r2SCAN on r2SCAN+rVV10 geometries run on α-cristobalite SiO₂(101) surface with 4.9 single silanol groups per nm², C atom (in a molecule with no bond to the surface; bonded to 3 H and S) of intact adsorbed MeSO3H, coverage 0.61 per nm² finished: ground-state q_Bader(C) = -0.21 e, final-state partial charge on C from Bader analysis, including the charge of the core hole = -1.20 e, Bader electrons gained by the adsorbate upon core-hole creation (overestimates the charge transfer) = 0.06